DFT results

With HSE06, we obtain for the (100) surface of BaGaSbF in P4/nmm (7.2 Å film) (remark: doubtful: it includes the strain energy of another functional's geometry) a γ_surf of 0.38 J/m2.

With N12, we obtain for the (001) surface of Al2VO5 in Cmcm (4.8 Å film) (remark: doubtful: it includes the strain energy of another functional's geometry) a γ_surf of 1.50 J/m2.

Calculations on La3PAs2(001) surface in #71 (19.3 Å thick film) with LDA (remark: doubtful: it includes the strain energy of another functional's geometry) yield a γ_surf of 1.26 J/m2.

Calculations on the (10-10) surface of Sc6PdSi2 in P-62m (6.3 Å film) with SevenNet-l3i5 (machine-learned potential) yield a γ_surf of 0.98 J/m2.

With LDA, we obtain for Ti5In(010) surface in #38 (4.4 Å thick film) (remark: doubtful: it includes the strain energy of another functional's geometry) a γ_surf of 1.91 J/m2.

With r2SCAN+SOC, we obtain for ScHfCu(110) surface in #107 (8.9 Å thick film) (remark: doubtful: it includes the strain energy of another functional's geometry) a γ_surf of 1.46 J/m2.

Calculations on HfNi2Cu(100) surface in #139 (5.6 Å thick film) with PET-OMat-S (machine-learned potential) yield a γ_surf of 2.02 J/m2.

With BLYP, we obtain for WMo2Al8(100) surface in #12 (4.5 Å thick film) (remark: doubtful: it includes the strain energy of another functional's geometry) a γ_surf of 1.52 J/m2.

Calculations on Co8In(001) surface in #139 (5.3 Å thick film) with HSE06 (remark: doubtful: it includes the strain energy of another functional's geometry) yield a γ_surf of 1.43 J/m2.

With SevenNet-0 (machine-learned potential), we obtain for the (110) surface of Ti2Pd2GaSb in I-42d (6.4 Å film) a γ_surf of 1.01 J/m2.

With r2SCAN+SOC, we obtain for Zn2InAl2(100) surface in #139 (5.9 Å thick film) a γ_surf of 0.90 J/m2.

Calculations on KCO2H(100) surface in #63 (5.8 Å thick film) with SCAN (remark: doubtful: it includes the strain energy of another functional's geometry) yield a γ_surf of 0.32 J/m2.

With PBEsol, we obtain for SrScCuSSe2(110) surface in #63 (7.5 Å thick film) a γ_surf of 0.68 J/m2.

Calculations on Y4PdNi(001) surface in #15 (5.1 Å thick film) with r²SCAN yield a γ_surf of 0.97 J/m2.

Calculations on Sc5AlN6(010) surface in #65 (13.2 Å thick film) with r²SCAN yield a γ_surf of 1.21 J/m2.

With PET-OMat-S (machine-learned potential), we obtain for Bi2AsS(11-20) surface in #166 (4.0 Å thick film) a γ_surf of 0.21 J/m2.

With HSE12s, we obtain for SrLa2(10-10) surface in #164 (13.1 Å thick film) (remark: doubtful: it includes the strain energy of another functional's geometry) a γ_surf of 0.66 J/m2.

With optB88-vdW, we obtain for the (110) surface of AuGeP2 in I-42d (5.9 Å film) (remark: doubtful: it includes the strain energy of another functional's geometry) a γ_surf of 0.85 J/m2.

With HSE06, we obtain for MgAg2SiS4(100) surface in #121 (13.7 Å thick film) a γ_surf of 0.71 J/m2.

Calculations on the (110) surface of PtAg2Cu3 in Pmmm (8.8 Å film) with HSE06 (remark: doubtful: it includes the strain energy of another functional's geometry) yield a γ_surf of 1.02 J/m2.

With r2SCAN+rVV10, we obtain for the (11-20) surface of LaNiCu2 in R3m (6.2 Å film) a γ_surf of 1.53 J/m2.

With r²SCAN, we obtain for Mg3ScNi4(110) surface in #123 (4.4 Å thick film) a γ_surf of 1.28 J/m2.

Calculations on TaPt8(110) surface in #139 (17.7 Å thick film) with WC (remark: doubtful: it includes the strain energy of another functional's geometry) yield a γ_surf of 2.21 J/m2.

With HSEsol, we obtain for BaCaAu2(110) surface in #225 (10.7 Å thick film) (remark: doubtful: it includes the strain energy of another functional's geometry) a γ_surf of 0.40 J/m2.